Relaxed structures from a DFT study of Cu on Ge's site at the Lomer edge dislocation in Ge (Fd-3m)

They can include metastable forms and reference structures, such as a clean host or a free molecule. Learned potentials proposed many of the starting structures, and made any amorphous part.

The defect in the dipole's cell (CuGe559, charge -1), relaxed in r2SCAN:
560
Lattice="19.962 -20.1924 -2.0262 19.9653 20.1924 1.9898 0 0 16.0607" pbc="T T T"
Ge 27.807 -0.584 -0.053
Ge 20.032 -18.034 -0.018
Ge 18.149 -16.552 -0.019
Ge 22.141 -16.592 -0.022
Ge 20.484 -12.27 -0.02
Ge 24.498 -12.27 -0.024
Ge 16.58 -12.21 -0.015
Ge 12.644 -12.091 -0.012
Ge 14.652 -10.768 -0.013
Ge 18.554 -10.79 -0.017
Ge 22.495 -10.819 -0.023
Ge 26.568 -10.847 -0.026
Ge 8.644 -6.771 -0.007
Ge 12.637 -6.774 -0.011
Ge 16.52 -6.605 -0.015
Ge 20.402 -6.481 -0.021
Ge 24.433 -6.444 -0.026
Ge 28.561 -6.306 -0.029
Ge 32.661 -6.313 -0.031
Ge 10.641 -5.474 -0.009
Ge 6.78 -5.263 -0.007
Ge 14.505 -5.267 -0.011
Ge 18.359 -5.053 -0.017
Ge 22.344 -5.02 -0.021
Ge 34.815 -4.956 -0.032
Ge 26.407 -4.949 -0.025
Ge 30.616 -4.779 -0.03
Ge 9.401 -1.308 -0.009
Ge 11.896 -1.308 -0.008
Ge 5.633 -0.82 -0.003
Ge 15.668 -0.817 -0.013
Ge 1.599 -0.745 -0.002
Ge 19.721 -0.726 -0.01
Ge 37.483 -0.691 -0.035
Ge 23.807 -0.634 -0.02
Ge 33.373 -0.554 -0.031
Ge 25.699 0.911 0.093
Ge 19.675 -19.444 1.989
Ge 22.327 -15.156 1.986
Ge 18.344 -15.133 1.989
Ge 20.385 -13.699 1.986
Ge 24.42 -13.738 1.983
Ge 16.506 -13.582 1.992
Ge 10.633 -9.434 1.997
Ge 14.656 -9.425 1.993
Ge 18.56 -9.394 1.99
Ge 22.5 -9.364 1.984
Ge 26.571 -9.341 1.981
Ge 30.61 -9.337 1.979
Ge 8.624 -8.103 2
Ge 12.648 -8.108 1.996
Ge 16.584 -7.979 1.992
Ge 20.49 -7.913 1.987
Ge 24.503 -7.913 1.982
Ge 28.586 -7.825 1.979
Ge 10.645 -4.172 1.998
Ge 6.87 -3.901 2.001
Ge 14.423 -3.903 1.996
Ge 18.184 -3.632 1.988
Ge 22.181 -3.576 1.983
Ge 26.284 -3.481 1.98
Ge 34.944 -3.493 1.976
Ge 30.604 -3.244 1.978
Ge 8.874 -2.596 1.999
Ge 12.419 -2.6 1.998
Ge 5.19 -2.218 2.004
Ge 16.104 -2.22 1.993
Ge 20.065 -2.149 1.988
Ge 24.094 -2.079 1.98
Ge 37.142 -2.111 1.972
Ge 28.257 -1.957 1.98
Ge 32.969 -1.975 1.975
Ge 8.274 1.973 2.002
Ge 13.034 1.973 1.996
Ge 4.098 2.114 2.005
Ge 17.233 2.119 1.992
Ge 21.34 2.198 1.985
Cu 25.072 2.154 1.982
Ge 36.034 2.221 1.974
Ge 28.764 2.565 1.98
Ge 32.337 2.606 1.979
Ge 10.651 3.239 1.997
Ge 6.299 3.495 2.001
Ge 15.012 3.493 1.995
Ge 19.167 3.6 1.991
Ge 23.276 3.677 1.989
Ge 26.703 3.812 1.998
Ge 34.35 3.904 1.976
Ge 30.541 4.166 1.979
Ge 8.62 7.827 1.999
Ge 12.674 7.825 1.996
Ge 16.756 7.919 1.994
Ge 20.758 7.926 1.989
Ge 24.658 7.971 1.986
Ge 28.572 8.091 1.983
Ge 10.647 9.333 1.997
Ge 14.687 9.342 1.995
Ge 18.752 9.377 1.992
Ge 22.692 9.399 1.987
Ge 26.576 9.425 1.985
Ge 30.592 9.417 1.981
Ge 24.734 13.586 1.985
Ge 16.826 13.742 1.993
Ge 20.858 13.702 1.99
Ge 22.897 15.136 1.988
Ge 18.917 15.16 1.99
Ge 25.71 0.926 3.883
Ge 20.04 -18.035 3.997
Ge 18.161 -16.551 3.996
Ge 22.146 -16.591 3.994
Ge 20.484 -12.27 3.995
Ge 24.498 -12.27 3.99
Ge 16.58 -12.21 3.999
Ge 12.646 -12.093 4.001
Ge 14.652 -10.768 3.999
Ge 18.554 -10.791 3.997
Ge 22.495 -10.819 3.991
Ge 26.568 -10.847 3.988
Ge 8.645 -6.773 4.008
Ge 12.637 -6.775 4.003
Ge 16.52 -6.605 4
Ge 20.402 -6.481 3.992
Ge 24.434 -6.444 3.99
Ge 28.561 -6.306 3.988
Ge 32.661 -6.313 3.986
Ge 10.642 -5.475 4.006
Ge 6.781 -5.263 4.008
Ge 14.505 -5.267 4.003
Ge 18.359 -5.053 3.995
Ge 22.344 -5.02 3.988
Ge 34.816 -4.956 3.984
Ge 26.407 -4.948 3.985
Ge 30.617 -4.778 3.987
Ge 9.401 -1.308 4.006
Ge 11.896 -1.308 4.005
Ge 5.634 -0.82 4.011
Ge 15.666 -0.817 3.997
Ge 1.599 -0.744 4.013
Ge 19.719 -0.726 3.986
Ge 37.484 -0.691 3.979
Ge 23.809 -0.62 3.969
Ge 27.81 -0.581 4.012
Ge 33.374 -0.554 3.982
Ge 7.864 0.556 4.009
Ge 13.434 0.555 4.003
Ge 3.756 0.695 4.013
Ge 17.55 0.695 3.998
Ge 21.62 0.76 3.983
Ge 35.603 0.82 3.982
Ge 29.347 1.286 3.988
Ge 31.836 1.31 3.987
Ge 10.648 4.775 4.005
Ge 6.433 4.958 4.008
Ge 14.863 4.956 4.001
Ge 18.93 5.036 3.993
Ge 22.869 5.065 3.971
Ge 26.699 5.226 3.984
Ge 34.459 5.265 3.983
Ge 30.585 5.468 3.986
Ge 8.593 6.307 4.006
Ge 12.701 6.304 4.003
Ge 16.835 6.45 4
Ge 20.855 6.512 4.007
Ge 24.713 6.61 4.005
Ge 28.577 6.747 3.981
Ge 32.588 6.766 3.982
Ge 14.686 10.846 4.003
Ge 18.752 10.827 4.001
Ge 22.692 10.795 3.994
Ge 26.586 10.766 3.992
Ge 24.663 12.214 3.993
Ge 16.752 12.275 4.001
Ge 20.763 12.275 3.997
Ge 12.675 12.362 4.004
Ge 19.097 16.595 3.999
Ge 23.082 16.554 3.996
Ge 21.203 18.039 3.995
Ge 19.678 -19.443 6.005
Ge 22.33 -15.156 6.001
Ge 18.348 -15.132 6.004
Ge 20.388 -13.698 6.002
Ge 24.421 -13.738 5.998
Ge 16.511 -13.581 6.007
Ge 10.633 -9.437 6.01
Ge 14.657 -9.426 6.007
Ge 18.559 -9.394 6.004
Ge 22.499 -9.365 5.998
Ge 26.571 -9.342 5.996
Ge 30.61 -9.338 5.994
Ge 8.628 -8.103 6.016
Ge 12.648 -8.11 6.009
Ge 16.583 -7.979 6.006
Ge 20.489 -7.913 5.999
Ge 24.502 -7.915 5.995
Ge 28.586 -7.827 5.993
Ge 10.646 -4.172 6.013
Ge 6.871 -3.901 6.016
Ge 14.422 -3.904 6.01
Ge 18.183 -3.629 5.999
Ge 22.177 -3.572 5.987
Ge 26.284 -3.487 5.996
Ge 34.947 -3.492 5.991
Ge 30.617 -3.252 6.004
Ge 8.874 -2.597 6.013
Ge 12.419 -2.598 6.013
Ge 5.191 -2.218 6.019
Ge 16.103 -2.218 6.007
Ge 20.064 -2.141 5.996
Ge 24.098 -2.079 5.978
Ge 37.144 -2.11 5.987
Ge 28.27 -1.98 6
Ge 32.973 -1.973 5.991
Ge 8.274 1.972 6.016
Ge 13.024 1.971 6.009
Ge 4.101 2.114 6.02
Ge 17.2 2.113 6.004
Ge 21.23 2.16 5.994
Ge 25.158 2.163 5.973
Ge 36.052 2.22 5.988
Ge 28.819 2.597 5.986
Ge 32.371 2.6 5.992
Ge 10.648 3.238 6.012
Ge 6.3 3.496 6.016
Ge 14.997 3.493 6.009
Ge 19.118 3.6 6.002
Ge 23.111 3.644 5.983
Ge 26.804 3.889 6.007
Ge 34.373 3.904 5.991
Ge 30.593 4.169 5.995
Ge 8.62 7.827 6.013
Ge 12.674 7.825 6.011
Ge 16.757 7.919 6.008
Ge 20.757 7.932 6.01
Ge 24.662 7.986 6.005
Ge 28.575 8.087 5.992
Ge 10.648 9.333 6.012
Ge 14.688 9.341 6.01
Ge 18.751 9.379 6.012
Ge 22.69 9.404 6.005
Ge 26.584 9.429 6.002
Ge 30.592 9.415 5.99
Ge 24.735 13.586 6
Ge 16.826 13.742 6.009
Ge 20.858 13.703 6.005
Ge 22.897 15.136 6.003
Ge 18.918 15.161 6.006
Ge 20.042 -18.034 8.012
Ge 22.148 -16.59 8.009
Ge 18.163 -16.55 8.012
Ge 20.485 -12.27 8.01
Ge 24.498 -12.27 8.006
Ge 16.583 -12.209 8.015
Ge 12.651 -12.089 8.019
Ge 14.656 -10.765 8.017
Ge 18.556 -10.79 8.012
Ge 22.496 -10.819 8.006
Ge 26.569 -10.848 8.003
Ge 8.648 -6.771 8.023
Ge 12.636 -6.78 8.02
Ge 16.52 -6.606 8.013
Ge 20.401 -6.48 8.002
Ge 24.431 -6.448 8.003
Ge 28.561 -6.31 8.002
Ge 32.664 -6.317 8.004
Ge 10.644 -5.473 8.021
Ge 6.782 -5.263 8.024
Ge 14.504 -5.27 8.019
Ge 18.359 -5.051 8.009
Ge 22.345 -5.02 7.998
Ge 26.404 -4.955 8.001
Ge 34.815 -4.955 7.998
Ge 30.619 -4.787 8.003
Ge 9.4 -1.309 8.021
Ge 11.894 -1.31 8.021
Ge 5.635 -0.82 8.027
Ge 15.661 -0.82 8.015
Ge 1.601 -0.744 8.028
Ge 19.7 -0.741 8.01
Ge 23.743 -0.691 8.004
Ge 37.487 -0.691 7.994
Ge 27.832 -0.562 8.002
Ge 33.38 -0.553 7.998
Ge 7.864 0.556 8.024
Ge 13.43 0.555 8.017
Ge 3.758 0.695 8.028
Ge 17.539 0.695 8.013
Ge 21.585 0.754 8.005
Ge 25.613 0.834 8.012
Ge 35.609 0.823 7.996
Ge 29.353 1.315 7.999
Ge 31.846 1.314 8.001
Ge 10.648 4.774 8.02
Ge 6.434 4.958 8.023
Ge 14.862 4.956 8.017
Ge 18.928 5.032 8.01
Ge 22.9 5.05 8
Ge 26.739 5.259 8.008
Ge 34.465 5.267 7.999
Ge 30.601 5.474 8.001
Ge 8.594 6.307 8.021
Ge 12.701 6.305 8.019
Ge 16.836 6.45 8.015
Ge 20.866 6.494 8.011
Ge 24.731 6.609 8.008
Ge 28.601 6.768 8.007
Ge 32.598 6.772 8.001
Ge 14.687 10.845 8.018
Ge 18.751 10.828 8.019
Ge 22.692 10.798 8.011
Ge 26.59 10.768 8.009
Ge 24.665 12.215 8.009
Ge 16.752 12.276 8.018
Ge 20.763 12.277 8.014
Ge 12.675 12.361 8.02
Ge 19.098 16.596 8.013
Ge 23.082 16.555 8.011
Ge 21.204 18.04 8.01
Ge 19.678 -19.443 10.02
Ge 22.33 -15.156 10.017
Ge 18.348 -15.132 10.02
Ge 20.388 -13.698 10.017
Ge 24.421 -13.738 10.013
Ge 16.511 -13.581 10.023
Ge 10.632 -9.438 10.035
Ge 14.657 -9.425 10.026
Ge 18.56 -9.391 10.019
Ge 22.499 -9.366 10.014
Ge 26.571 -9.344 10.011
Ge 30.611 -9.34 10.008
Ge 8.628 -8.103 10.031
Ge 12.648 -8.11 10.032
Ge 16.585 -7.976 10.025
Ge 20.491 -7.91 10.015
Ge 24.501 -7.917 10.012
Ge 28.585 -7.83 10.009
Ge 10.645 -4.172 10.03
Ge 6.87 -3.901 10.031
Ge 14.42 -3.905 10.026
Ge 18.178 -3.636 10.019
Ge 22.162 -3.597 10.013
Ge 26.276 -3.495 10.01
Ge 34.945 -3.493 10.006
Ge 30.609 -3.249 10.008
Ge 8.873 -2.597 10.029
Ge 12.418 -2.599 10.029
Ge 5.191 -2.218 10.034
Ge 16.101 -2.22 10.023
Ge 20.057 -2.15 10.019
Ge 24.076 -2.111 10.012
Ge 37.143 -2.109 10.002
Ge 28.247 -1.968 10.012
Ge 32.973 -1.971 10.006
Ge 8.275 1.972 10.032
Ge 13.022 1.971 10.025
Ge 4.102 2.114 10.035
Ge 17.195 2.112 10.022
Ge 21.217 2.154 10.018
Ge 25.153 2.209 10.017
Ge 36.054 2.221 10.004
Ge 28.827 2.599 10.011
Ge 32.374 2.6 10.01
Ge 10.647 3.239 10.028
Ge 6.301 3.496 10.031
Ge 14.994 3.494 10.026
Ge 19.111 3.601 10.021
Ge 23.089 3.646 10.019
Ge 26.822 3.902 10.017
Ge 34.375 3.906 10.007
Ge 30.599 4.173 10.01
Ge 8.621 7.826 10.029
Ge 12.675 7.824 10.026
Ge 16.759 7.916 10.023
Ge 20.766 7.918 10.02
Ge 24.662 7.978 10.016
Ge 28.588 8.099 10.015
Ge 10.648 9.331 10.027
Ge 14.69 9.339 10.025
Ge 18.757 9.371 10.023
Ge 22.692 9.401 10.018
Ge 26.586 9.425 10.016
Ge 30.601 9.424 10.013
Ge 24.736 13.587 10.015
Ge 16.826 13.745 10.024
Ge 20.859 13.705 10.02
Ge 22.898 15.138 10.018
Ge 18.918 15.162 10.021
Ge 20.04 -18.035 12.028
Ge 18.16 -16.551 12.027
Ge 22.146 -16.591 12.024
Ge 20.483 -12.27 12.026
Ge 24.497 -12.27 12.021
Ge 16.58 -12.209 12.03
Ge 12.644 -12.093 12.036
Ge 14.652 -10.768 12.034
Ge 18.555 -10.789 12.028
Ge 22.495 -10.819 12.022
Ge 26.568 -10.848 12.019
Ge 8.645 -6.772 12.039
Ge 12.638 -6.774 12.037
Ge 16.52 -6.604 12.033
Ge 20.4 -6.483 12.026
Ge 24.431 -6.45 12.02
Ge 28.562 -6.311 12.016
Ge 32.664 -6.318 12.01
Ge 10.641 -5.474 12.037
Ge 6.781 -5.263 12.039
Ge 14.505 -5.266 12.036
Ge 18.359 -5.051 12.031
Ge 22.342 -5.025 12.027
Ge 26.404 -4.957 12.019
Ge 34.816 -4.957 12.013
Ge 30.62 -4.788 12.012
Ge 9.4 -1.309 12.037
Ge 11.894 -1.309 12.037
Ge 5.635 -0.82 12.042
Ge 15.661 -0.82 12.03
Ge 1.601 -0.744 12.043
Ge 19.7 -0.743 12.029
Ge 23.743 -0.695 12.021
Ge 37.487 -0.691 12.01
Ge 27.832 -0.564 12.022
Ge 33.38 -0.553 12.014
Ge 7.864 0.556 12.04
Ge 13.43 0.555 12.034
Ge 3.758 0.695 12.043
Ge 17.539 0.695 12.031
Ge 21.585 0.752 12.029
Ge 25.611 0.832 12.021
Ge 35.608 0.823 12.011
Ge 29.353 1.314 12.021
Ge 31.845 1.314 12.018
Ge 10.648 4.774 12.036
Ge 6.434 4.958 12.039
Ge 14.862 4.955 12.034
Ge 18.927 5.032 12.032
Ge 22.9 5.049 12.039
Ge 26.737 5.257 12.027
Ge 34.465 5.267 12.016
Ge 30.601 5.473 12.019
Ge 8.594 6.306 12.037
Ge 12.701 6.304 12.034
Ge 16.835 6.45 12.032
Ge 20.866 6.493 12.031
Ge 24.731 6.608 12.025
Ge 28.6 6.766 12.023
Ge 32.597 6.771 12.016
Ge 14.689 10.841 12.032
Ge 18.752 10.828 12.027
Ge 22.693 10.798 12.024
Ge 26.59 10.768 12.021
Ge 24.665 12.215 12.023
Ge 16.752 12.276 12.029
Ge 20.764 12.276 12.026
Ge 12.679 12.354 12.033
Ge 19.098 16.596 12.029
Ge 23.082 16.555 12.026
Ge 21.204 18.04 12.026
Ge 19.675 -19.444 14.035
Ge 22.327 -15.156 14.033
Ge 18.343 -15.133 14.036
Ge 20.384 -13.699 14.033
Ge 24.42 -13.738 14.029
Ge 16.506 -13.581 14.038
Ge 10.632 -9.434 14.046
Ge 14.656 -9.425 14.04
Ge 18.559 -9.394 14.036
Ge 22.499 -9.365 14.03
Ge 26.571 -9.343 14.026
Ge 30.61 -9.338 14.023
Ge 8.624 -8.103 14.047
Ge 12.648 -8.108 14.044
Ge 16.583 -7.979 14.039
Ge 20.489 -7.914 14.034
Ge 24.502 -7.916 14.029
Ge 28.585 -7.827 14.026
Ge 10.646 -4.172 14.045
Ge 6.87 -3.901 14.046
Ge 14.423 -3.902 14.043
Ge 18.184 -3.629 14.039
Ge 22.174 -3.581 14.035
Ge 26.285 -3.49 14.022
Ge 34.947 -3.493 14.021
Ge 30.616 -3.255 14.013
Ge 8.873 -2.596 14.045
Ge 12.419 -2.599 14.045
Ge 5.191 -2.217 14.049
Ge 16.104 -2.217 14.04
Ge 20.064 -2.143 14.042
Ge 24.093 -2.091 14.043
Ge 37.144 -2.11 14.017
Ge 28.271 -1.984 14.023
Ge 32.974 -1.974 14.02
Ge 8.274 1.972 14.047
Ge 13.024 1.971 14.042
Ge 17.2 2.113 14.04
Ge 21.229 2.158 14.04
Ge 36.051 2.22 14.02
Ge 28.819 2.596 14.034
Ge 32.37 2.599 14.028
Ge 10.648 3.238 14.044
Ge 6.3 3.496 14.047
Ge 14.996 3.493 14.042
Ge 19.118 3.6 14.042
Ge 26.801 3.883 14.028
Ge 34.372 3.904 14.023
Ge 30.592 4.168 14.025
Ge 8.62 7.826 14.044
Ge 12.674 7.824 14.042
Ge 16.757 7.918 14.04
Ge 20.757 7.931 14.03
Ge 24.661 7.985 14.028
Ge 28.571 8.083 14.038
Ge 10.647 9.331 14.043
Ge 14.688 9.339 14.04
Ge 18.75 9.379 14.033
Ge 22.689 9.404 14.03
Ge 26.584 9.429 14.029
Ge 30.59 9.412 14.036
Ge 24.735 13.586 14.03
Ge 16.827 13.742 14.038
Ge 20.858 13.703 14.035
Ge 22.897 15.137 14.033
Ge 18.918 15.161 14.036
Ge 4.101 2.114 14.051
Ge 25.156 2.156 14.061
Ge 23.11 3.641 14.056
Ge 13.435 0.555 16.049
Ge 17.551 0.695 16.047
Ge 35.603 0.821 16.026
Ge 29.343 1.284 16.031
Ge 31.833 1.309 16.032
Ge 14.862 4.957 16.049
Ge 18.927 5.037 16.049
Ge 34.458 5.266 16.031
Ge 30.582 5.467 16.034
Ge 12.7 6.304 16.05
Ge 16.834 6.451 16.047
Ge 20.852 6.512 16.034
Ge 24.712 6.608 16.029
Ge 32.587 6.766 16.035
Ge 14.686 10.845 16.047
Ge 18.752 10.826 16.044
Ge 22.691 10.795 16.041
Ge 26.586 10.766 16.039
Ge 24.663 12.215 16.038
Ge 16.752 12.275 16.045
Ge 20.763 12.275 16.042
Ge 12.675 12.361 16.048
Ge 19.098 16.595 16.044
Ge 23.082 16.554 16.042
Ge 21.204 18.039 16.041
Ge 7.864 0.556 16.055
Ge 3.756 0.695 16.058
Ge 21.623 0.757 16.051
Ge 10.647 4.775 16.051
Ge 6.433 4.958 16.054
Ge 22.866 5.064 16.066
Ge 26.691 5.215 16.055
Ge 8.593 6.306 16.052
Ge 28.571 6.74 16.052
